DFT results

compound & symmetry & system & method & remark & result \\
\hline
InGa4BAs6 & P-4m2 & neutral As vacancy (next to 4 Ga), 24-atom cell, from the pure elements & r2SCAN+rVV10 & - & formation enthalpy 3.36 eV \\
ilmenite-type magnesium metagermanate & R-3, No. 148 & Co substituting for Ge (CoGe), 1 out of 14 & PBEsol & - & total spin moment per cell 1 Bohr magnetons; largest single-site spin moment (m$_{max}$) 0.739 Bohr magnetons \\
Ag2Cu3Al & - & (001) film, about 13 Å thick (on the ordered crystal's own axes), with Co for the outermost Ag & PBEsol & - & calculated VBM–CBM gap 0.00 eV \\
tetragonal YPd$_3$Ga$_4$ & P4/mmm, No. 123 & Ag substituting for Pd (AgPd) (8-fold site), doped with 8.33% silver & PBEsol & - & electronic density of states near the Fermi level (within about 0.4 eV) 0.462 states/eV per atom \\
triclinic Tl$_3$Cu$_3$Ta$_2$S$_8$ & P1, No. 1 & Cd substituting for Cu (CdCu) (site 2 of 2), 1 out of 6 & r2SCAN & - & total spin moment per cell 1 Bohr magnetons; largest single-site spin moment (m$_{max}$) 0.112 Bohr magnetons \\
tetragonal Ti$_2$Rh & I4/mmm, No. 139 & Nb substituting for Ti (NbTi), doped with 5.56% niobium & r2SCAN+rVV10 & - & electronic density of states near the Fermi level (within about 0.4 eV) 0.544 states/eV per atom \\
rhombohedral Mg$_2$Pd$_4$AuBi(11-20) surface & R-3m, No. 166 & 9.1 Å thin film & PBEsol & - & work function Φ 4.34 eV \\
orthorhombic silver selenide (Ag$_2$Se) & Pnma, No. 62 & (010) face, 9.6 Å thin film & PBEsol+D3(BJ) & - & VBM depth below vacuum 5.29 eV \\
cubic MgNi$_2$Al(110) surface & Fm-3m, No. 225 & 10.3 Å thin film & HISS & - & calculated VBM–CBM gap 0.00 eV \\
tetragonal CaAgAsO$_4$ & I-4, No. 82 & - & PBEsol & - & lattice parameter a 5.569 Å; c-axis length 7.940 Å; ρ 3.869 g/cm^3; mean nearest-neighbour distance 1.879 Å; minimum distance between any two atoms 1.715 Å \\
monoclinic MgLa$_2$PtO$_6$ & P2$_1$/c, No. 14 & - & r2SCAN+D3(BJ)-ATM & - & calculated VBM–CBM gap 2.63 eV \\
In8Sn & I4/mmm & (110) surface, 13.6 Å film & PBEsol & - & surface energy σ 0.48 J/m^2 \\
tetragonal KAg$_2$VO$_4$ & I-42m, No. 121 & neutral vanadium vacancy (Vac$_\text{V}$), 32 atoms per supercell & OFR2 & doubtful: the moment doesn't fit the electron count, so bands are partly filled on this k-mesh & total spin moment per cell 3.314 Bohr magnetons; largest single-site spin moment (m$_{max}$) 0.530 Bohr magnetons \\
tetragonal Zr$_3$RuFe$_2$ & P4/mmm, No. 123 & neutral Zr vacancy (VZr) (8-fold site), 24-atom supercell, referenced to the pure elements & r2SCAN & doubtful & formation enthalpy 3.41 eV \\
hexagonal Zr$_6$SnBi$_2$(10-10) surface & P-62m, No. 189 & 6.7 Å thin film & HSE06 & - & electronic density of states near the Fermi level (within about 0.2 eV) 0.701 states/eV per atom \\
tetragonal Pd$_4$Au$_5$ & I4/mmm, No. 139 & - & SevenNet-l3i5 (machine-learned potential) & - & E$_f$ -0.09 eV/atom \\
monoclinic Ga$_3$Al$_3$NAs$_5$ & Pm, No. 6 & - & LDA & - & electronic density of states near the Fermi level (within about 0.4 eV) 0.033 states/eV per atom \\
hexagonal ordered Ba$_{0.5}$Sr$_{0.5}$ & P6$_3$/mmc, No. 194 & neutral Sr on the Ba site (SrBa), supercell size: 36 atoms, chemical potential limit: Ba-rich & PBEsol & - & formation enthalpy 0.00 eV \\
tetragonal Ir$_2$PdSi$_2$ & P4/mbm, No. 127 & - & SevenNet-0 (machine-learned potential) & - & G$_{Hill}$ 32.95 GPa; modulus of elasticity (Hill average) 94.64 GPa; C$_{11}$ 288.9 GPa; C$_{12}$ 263.1 GPa; C$_{13}$ 196.5 GPa; C$_{33}$ 326.4 GPa \\
monoclinic Ba$_2$HgAsSb(010) surface & P2$_1$/m, No. 11 & 14.1 Å thin film & PBEsol & - & VBM depth below vacuum 3.79 eV \\
tetragonal bismuth oxyselenide (Bi$_2$O$_2$Se) & I4/mmm, No. 139 & S substituting for Se (SSe), 1 out of 5 & AM05 & doubtful: it includes the strain energy of another functional's geometry & substitutional energy 0.19 eV \\
orthorhombic CaMg$_5$Ag$_2$(100) surface & Immm, No. 71 & 7.2 Å thin film & r2SCAN & - & work function Φ 3.39 eV \\
orthorhombic HfW$_2$RuO$_8$ & Cmm2, No. 35 & - & HSE06 & - & calculated VBM–CBM gap 0.00 eV \\
monoclinic Ba$_2$GeNAs(010) surface & P2$_1$/m, No. 11 & 6.3 Å thin film & LDA & - & VBM depth below vacuum 2.66 eV \\